Calculated properties

A Hf atom (bonded to 7 O at 1.98 to 2.31 Å; bonded to the added O; 2.7 Å into the monoclinic HfO2(010) from the electrode's outer plane) at interstitial O (1.5 Å outside the electrode's outer plane) in a stack of monoclinic HfO2(010) between Mo(110) electrodes with 5.6 more O per nm² was studied in r2SCAN ΔSCF (remark: atoms' shifts narrowly missed their lab check; one small model of the interface; the oxide's binding energies are probably too high), where its ΔBE (Hf 4f, Fermi-referenced solid minus vacuum-referenced HfF₄ gas) equals -9.05 eV.